DFT results

TiN(111) with a mixed O/OH termination (O:OH = 2:1) filling all sites of the next N layer, C atom (bonded to 2 H, C and Al; one of 3 alike) of intact adsorbed AlEt3, coverage = 1.08/nm2
functional: r²SCAN ΔSCF on r²SCAN+rVV10 geometries
remark: not checked against measurements; an idealized termination
initial-state part of the C 1s shift (relative to C bonded to 2 H, C and Al in gaseous AlEt3, after adding the adsorbate-free surface's work function): -0.88 eV

Ru(0001)-p(2×2)-O (θ = 1/4, hcp sites), C atom (bonded to 3 H and C) of intact adsorbed EtOH, coverage = 0.99/nm2
functional: r²SCAN ΔSCF on r²SCAN+rVV10 geometries
remark: not checked against measurements
initial-state part of the C 1s shift (relative to C bonded to 3 H and C in gaseous EtOH, after adding the adsorbate-free surface's work function): 1.34 eV

Si(100)-(2×1) with the dangling bond of every dimer atom saturated by one H, C atom (in C4F5; bonded to 2 F and C; 3.4 Å above the adsorbate-free surface's top heavy atom) of reacted hexafluorobutadiene (split into C4F5 (on Si) and F (on Si)), coverage = 0.85/nm2
functional: r²SCAN ΔSCF on r²SCAN+rVV10 geometries
remark: not checked against measurements; other products may be lower
initial-state part of the C 1s shift (relative to C bonded to 2 F and C in gaseous C4F6): -0.73 eV